Simulation summary

- YCo2Ag (space group P4/mmm): r2SCAN (remark: doubtful: it relaxed to a cell whose proportions differ from the given one's by over 8%; without LO-TO splitting) maximum zone-center phonon frequency (no LO-TO splitting) 219 1/cm
- K2YBiSe2S2 (space group P2/m): PBEsol total (electronic + ionic) dielectric constant 18.3
- Ga4GeAs2Se (space group #121): PBEsol calculated minimum direct band gap 0.377 eV
- ZnIn2S2TeSe (space group P1): SCAN+rVV10 hole effective mass (harmonic mean over directions) 0.304 mₑ
- CaZr2Pt2 (space group #139): LDA density of states within about 0.2 eV of the Fermi energy 0.510 states/eV per atom
- AgIn5S4Se4 (space group #111): OFR2 volume per atom 26.6 Å3/atom
- Y3AlN (space group #221): HSE06 ν (Hill average) 0.189, polycrystalline longitudinal sound velocity 6.371 km/s, speed of sound (shear waves, polycrystal) 3.943 km/s, Debye temperature (elastic) 465.1 K
- ordered Rb0.5Na0.5MgAs (space group #99), at the lattice parameters of KNaMg2As2: HSE06 calculated band gap 1.68 eV